Simulation summary

MgSn2O3 (Pnma), Co on Mg's site | r2SCAN with HSE06 band edges | acceptor level (0/-) below Ec: 0.10 eV
Hf₅TiFe₄ (P4/mmm) | r2SCAN | Hf 5d contribution to N(EF) in states per eV per Hf atom: 0.25 | Ti 3d contribution to N(EF) in states per eV per Ti atom: 0.44 | Fe 3d contribution to N(EF) in states per eV per Fe atom: 0.36
Bi₂Ge₃O₉ (P6₃/m), at a temperature of 300 K | r2SCAN | phonon thermal conductivity (κph): 1.2 W m-1 K-1 | lattice thermal conductivity without isotope scattering: 1.2 W m-1 K-1 | κph with boundary scattering for 100 nm grains: 1.0 W m-1 K-1 | lattice contribution to the thermal diffusivity: 0.57 mm²/s | mode-heat-capacity-weighted average anharmonic linewidth as a percentage of frequency: 3.7
Ti₃GeO₈ (C222), antisite Ti on the Ge sublattice, in the growth limit that most favours this defect | r2SCAN with HSE06 band edges (remark: Its formation energy is below zero at every Fermi level, so either the crystal takes up this defect in bulk, or a competing phase that would limit it isn't listed) | formation energy (EF = Eg/2): -0.39 eV
Pd₆Au₂In (C2/m) | r2SCAN | EFG Vzz (Au): -4.96 ×10²¹ V/m² | ηQ(Au): 0.03 | absolute value of eQV_zz/h at the gold nucleus: 65.7 MHz | highest-frequency Au NQR line: 32.8 MHz
Ni5Pt (P4/mmm) | r2SCAN + SOC | anisotropy constant K: 1.40 MJ/m³ | magnetic anisotropy energy (MAE): 0.12 meV per magnetic atom | anisotropy field: 5.0 T | magnetic hardness parameter: 1.89 | BH_max limit: 98 kJ/m³
Fe₂GaAl (P4/mmm) | r2SCAN | E_f: -0.18 eV/atom
HfPt₂Au (P4/mmm) | r2SCAN | EFG Vzz (Au): 19.5 ×10²¹ V/m² | ηQ(Au): 0.00 | absolute value of eQV_zz/h at the gold nucleus: 257 MHz | highest-frequency Au NQR line: 129 MHz
beta-calcium nitride, Mg on the Ca site, in the growth limit that most favours this defect | r2SCAN with HSE06 band edges | E_form at the VBM (q = 0): 0.66 eV
a-Hf₁₈.₁₈Si₁₈.₁₈O₄₅.₄₅N₁₈.₁₈, interstitial Ag atom | HSE06 (remark: this method missed its lab check in oxides; a learned potential made the glass; only 2 of 6 sites gave a value) | standard deviation over sites of the vertical charge transition level above the VBM, charge +2 to +3: 0.04 eV
CuCoO₃ (R3̄) | r2SCAN | Curie-Weiss temperature θCW: 27 K | maximum magnon velocity: 25 km s⁻¹ | lowest magnon velocity: 8.5 km s⁻¹
SrFe(CO₃)₂ (P1̄) | r2SCAN+U shifted to the HSE06 gap | RI at 589 nm (close to the ab-plane normal): 1.59 | principal refractive index at 589 nm (4° from a): 1.78 | index of refraction at 589 nm along a principal axis tilted 25° from b: 1.80